When the conversion of surface-bound RuCl2(CO)3 and SiH3 into surface-bound RuCl(CO)3 and SiH3Cl on Ru(0001) is calculated with harmonic transition-state theory on RPBE//rev-vdW-DF2 (remark: only an estimate, as no saddle converged; a reactant or product has no intact minimum), the 200 °C forward rate constant per site at unit coverages, log10(k/s⁻¹) is 1.1, the 300 °C forward rate constant per site at unit coverages, log10(k/s⁻¹) is 3.0 and the 400 °C forward rate constant per site at unit coverages, log10(k/s⁻¹) is 4.3. We ran LAK on r2SCAN geometries on SnO2 (P42/mnm) at a substitutional Nb doping level of 8.6×10²⁰/cm³ (3.12% of Sn positions) (regularly spaced neutral dopants, constrained to the pristine r2SCAN cell, no SO coupling) (remark: not checked against measurements; dopant states pin the Fermi level, so the carrier count is an estimate) and found that its rms electron–impurity matrix element times supercell volume at momentum transfer 0.66 Å⁻¹, 1.28 eV from the band edge is 80 eV Å³. When an isolated pair of neutral Mg and W atoms (lowest electronic state found, relative to the separate atoms) is calculated with scalar-relativistic ωB97M-V (remark: not checked against measurements; lacks spin-orbit coupling, which matters here), the interaction potential at an internuclear distance of 1.5 Å is 15.24 eV, the interaction potential at an internuclear distance of 1.6 Å is 11.08 eV, the interaction potential at an internuclear distance of 1.8 Å is 5.514 eV, the interaction potential at an internuclear distance of 2 Å is 2.338 eV, the interaction potential at an internuclear distance of 2.2 Å is 0.659 eV and the interaction potential at an internuclear distance of 2.4 Å is -0.154 eV. We ran r2SCAN+rVV10 on the reaction SiH2Cl2(g) → SiHCl2* + H* (dissociative adsorption) at two neighbouring rebonded atoms at a step's foot (bare Si and bare Si) on clean Si(001)-2×1 with rebonded SB steps (4.73 nm² cell) (remark: a structure isn't fully relaxed; the steps were kept buckled, though a level form with spins is lower in some methods) and found that its Si-Si internuclear distance across the new bond in the optimized product structure is 2.33 Å and its H-Si internuclear distance across the new bond in the optimized product structure is 1.49 Å. We ran r2SCAN+rVV10//rev-vdW-DF2 on incoming F atom adsorbed on Mo(321) with 5.4 F per nm² already on the surface (1.11 nm² of surface per periodic cell) (remark: the same calculation in rev-vdW-DF2 missed its lab check on clean surfaces) and found that its adsorption energy ΔE_ads (exothermic negative) is -5.08 eV and its ΔΔE_ads vs. clean surface (positive = weaker binding) is 0.72 eV. We ran ωB97X-D3(BJ) on the gas-phase reaction CoCp2 + Si(OH)(NH2)3 → Co(OSi(NH2)3)Cp + CpH (second reactant: a molecular model of a silanol on nitride; surface modeled: silicon nitride) (remark: another of the model's groups binds in the highest saddle, which may lie too low) and found that its ΔS‡ (298 K, 1 bar, doublet path, vs. separated reactants) is -185.4 J/(mol K) and its ZPVE term in the enthalpy barrier for the doublet channel with respect to infinitely separated reactants is -5.6 kJ mol⁻¹. We ran HSE06 (partly with r2SCAN force constants) + T-matrix and Boltzmann transport on the Ni interstitial in BN (#216) (uncharged) (remark: the same calculation in r2SCAN missed its lab check; rough, as it's largely extrapolated to long waves) and found that its phonon heat conductivity for 1 × 10²¹ defects per cubic centimeter at 300 K is 49.3 W/(m·K). We ran optB88-vdW//rev-vdW-DF2 on orthorhombic PtSi (#62) (remark: not checked against measurements) and found that its harmonic-level free energy change on formation from the elements at 200 °C is -0.591 eV per atom, its harmonic-level free energy change on formation from the elements at 300 °C is -0.593 eV per atom and its harmonic-level free energy change on formation from the elements at 400 °C is -0.595 eV per atom.